Computed values

| Crystal | Symmetry | Theory | Remark | Result |
|---|---|---|---|---|
| Pb4CdTe5 | R-3m | GFN1-xTB (tight binding) | - | shear modulus (Hill average) 28.09 GPa; Young's modulus (Hill average) 75.20 GPa; elastic constant C11 118.5 GPa; elastic constant C12 47.04 GPa; elastic constant C13 68.31 GPa; elastic constant C33 93.40 GPa |
| intermetallic Ba$_2$Sr$_2$Ag | P4/mmm | PET-OMat-S (machine-learned potential) | - | shear modulus (Hill average) 7.40 GPa; Young's modulus (Hill average) 18.79 GPa; elastic constant C11 25.03 GPa; elastic constant C12 9.27 GPa; elastic constant C13 6.69 GPa; elastic constant C33 27.32 GPa |
| Ba$_4$PI$_2$Br$_3$ | Cm | PET-OMat-S (machine-learned potential) | - | shear modulus (Hill average) 6.92 GPa; Young's modulus (Hill average) 17.41 GPa; highest zone-centre vibration of the computed cell 192.2 cm⁻¹; Poisson's ratio (Hill average) 0.258; longitudinal speed of sound in a polycrystal 2.327 km/s; transverse speed of sound in a polycrystal 1.330 km/s |
| strontium aluminum gallium telluride SrAlGaTe$_4$ | I222 | SevenNet-0 (machine-learned potential) | - | shear modulus (Hill average) 10.79 GPa; Young's modulus (Hill average) 28.18 GPa; highest zone-centre vibration of the computed cell 295.7 cm⁻¹; Poisson's ratio (Hill average) 0.306; longitudinal speed of sound in a polycrystal 2.818 km/s; transverse speed of sound in a polycrystal 1.491 km/s |
| LiSc2TaO6 | P21/c | MACE-MPA-0 (machine-learned potential) | - | shear modulus (Hill average) 58.31 GPa; Young's modulus (Hill average) 148.1 GPa; Poisson's ratio (Hill average) 0.270; longitudinal speed of sound in a polycrystal 5.831 km/s; transverse speed of sound in a polycrystal 3.275 km/s; elastic Debye temperature 481.8 K |
| Mn2OsSn | F-43m | PET-OMat-S (machine-learned potential) | - | shear modulus (Hill average) 36.05 GPa; Young's modulus (Hill average) 89.90 GPa; elastic constant C11 67.55 GPa; elastic constant C12 55.05 GPa; elastic constant C44 92.35 GPa; Poisson's ratio (Hill average) 0.247 |
| potassium aluminum sulfide KAlS$_2$ | C2/c | PET-OMAD-S (machine-learned potential) | - | shear modulus (Hill average) 10.11 GPa; Young's modulus (Hill average) 25.43 GPa; Poisson's ratio (Hill average) 0.258; longitudinal speed of sound in a polycrystal 3.866 km/s; transverse speed of sound in a polycrystal 2.209 km/s; elastic Debye temperature 246.4 K |
| V3Ta2NbC6 | P4mm | SevenNet-0 (machine-learned potential) | - | shear modulus (Hill average) 94.27 GPa; Young's modulus (Hill average) 257.5 GPa; elastic constant C11 436.5 GPa; elastic constant C12 307.9 GPa; elastic constant C13 191.6 GPa; elastic constant C33 629.4 GPa |
| ordered AlW$_{0.5}$Mo$_{0.5}$ | P4mm | PET-MAD-S 1.6 (machine-learned potential) | - | shear modulus (Hill average) 95.74 GPa; Young's modulus (Hill average) 241.6 GPa; elastic constant C11 253.3 GPa; elastic constant C12 121.4 GPa; elastic constant C13 128.2 GPa; elastic constant C33 257.7 GPa |
| Sr2ZrSnO6 | Pm | SevenNet-0 (machine-learned potential) | - | shear modulus (Hill average) 24.96 GPa; Young's modulus (Hill average) 65.67 GPa; Poisson's ratio (Hill average) 0.316; longitudinal speed of sound in a polycrystal 4.689 km/s; transverse speed of sound in a polycrystal 2.434 km/s; elastic Debye temperature 304.2 K |
| Zr$_3$STe$_3$Se$_2$ | P1 | r2SCAN+D3(BJ) | - | shear modulus (Hill average) 20.44 GPa; Young's modulus (Hill average) 49.53 GPa; Poisson's ratio (Hill average) 0.211 |
| TaRhNiMn | I-4m2 | MACE-MPA-0 (machine-learned potential) | not the ground state | shear modulus (Hill average) 76.70 GPa; Young's modulus (Hill average) 201.4 GPa; elastic constant C11 221.0 GPa; elastic constant C12 128.8 GPa; elastic constant C13 165.0 GPa; elastic constant C33 300.9 GPa |
| intermetallic Mo$_2$W$_5$ | R$\bar{3}$m | PET-OMAD-S (machine-learned potential) | - | shear modulus (Hill average) 111.9 GPa; Young's modulus (Hill average) 297.0 GPa; elastic constant C11 434.2 GPa; elastic constant C12 211.3 GPa; elastic constant C13 212.1 GPa; elastic constant C33 435.0 GPa |
| ordered Mg$_{0.5}$Hg$_{0.5}$S | I4$_1$/amd | PET-OMAD-S (machine-learned potential) | - | shear modulus (Hill average) 34.19 GPa; Young's modulus (Hill average) 88.55 GPa; elastic constant C11 149.2 GPa; elastic constant C12 54.76 GPa; elastic constant C13 44.47 GPa; elastic constant C33 87.76 GPa |
| Sr$_4$S$_3$O | C2/m | PET-MAD-S 1.6 (machine-learned potential) | - | shear modulus (Hill average) 27.38 GPa; Young's modulus (Hill average) 70.16 GPa; Poisson's ratio (Hill average) 0.281; longitudinal speed of sound in a polycrystal 4.825 km/s; transverse speed of sound in a polycrystal 2.663 km/s; elastic Debye temperature 302.7 K |
| KSbS | P2$_1$/m | MACE-MPA-0 (machine-learned potential) | - | shear modulus (Hill average) 4.69 GPa; Young's modulus (Hill average) 12.73 GPa; Poisson's ratio (Hill average) 0.358; longitudinal speed of sound in a polycrystal 2.675 km/s; transverse speed of sound in a polycrystal 1.257 km/s; elastic Debye temperature 127.6 K |
| SrPbTi2O6 | Pmm2 | PBEsol | doubtful: two programs disagree under PBEsol | shear modulus (Hill average) 71.89 GPa; Young's modulus (Hill average) 180.4 GPa; longitudinal speed of sound in a polycrystal 5.724 km/s; transverse speed of sound in a polycrystal 3.284 km/s; elastic Debye temperature 472.8 K |
| ordered HgS$_{0.875}$Se$_{0.125}$ | P3m1 | PBEsol | - | shear modulus (Hill average) 15.44 GPa; Young's modulus (Hill average) 42.59 GPa; elastic constant C11 80.87 GPa; elastic constant C12 51.91 GPa; elastic constant C13 42.82 GPa; elastic constant C33 91.69 GPa |
| AlIn$_3$P$_3$Sb | Pm | PET-OMat-S (machine-learned potential) | - | shear modulus (Hill average) 29.07 GPa; Young's modulus (Hill average) 74.18 GPa; highest zone-centre vibration of the computed cell 404.1 cm⁻¹; energy of mixing from In4P3Sb and Al4P3Sb in the Pmm2 structure 6.136 meV/atom; Poisson's ratio (Hill average) 0.276; Vickers hardness (empirical estimate) 4.389 GPa |
| Lu2OSeF2 | R-3m | SevenNet-l3i5 (machine-learned potential) | - | shear modulus (Hill average) 45.85 GPa; Young's modulus (Hill average) 121.5 GPa; elastic constant C11 182.5 GPa; elastic constant C12 106.3 GPa; elastic constant C13 72.84 GPa; elastic constant C33 173.7 GPa |
| lithium hexafluoroplumbate (Li$_2$PbF$_6$) | P$\bar{3}$1m | PBEsol | - | shear modulus (Hill average) 32.75 GPa; Young's modulus (Hill average) 82.42 GPa; elastic constant C11 90.92 GPa; elastic constant C12 31.10 GPa; elastic constant C13 42.66 GPa |
| AgBiSBr2 | Cmcm | PBEsol | - | shear modulus (Hill average) 17.40 GPa; Young's modulus (Hill average) 46.36 GPa; Poisson's ratio (Hill average) 0.332; longitudinal speed of sound in a polycrystal 3.207 km/s; transverse speed of sound in a polycrystal 1.609 km/s |
| Hf2TaNbN4 | P3m1 | MACE-MPA-0 (machine-learned potential) | - | shear modulus (Hill average) 166.9 GPa; Young's modulus (Hill average) 425.1 GPa; elastic constant C11 568.2 GPa; elastic constant C12 206.1 GPa; elastic constant C13 196.3 GPa; elastic constant C33 488.4 GPa |
| intermetallic Rh$_3$Ni$_2$ | C2/m | PET-OMat-S (machine-learned potential) | - | shear modulus (Hill average) 106.5 GPa; Young's modulus (Hill average) 275.1 GPa; Poisson's ratio (Hill average) 0.292; longitudinal speed of sound in a polycrystal 5.727 km/s; transverse speed of sound in a polycrystal 3.106 km/s; elastic Debye temperature 440.9 K |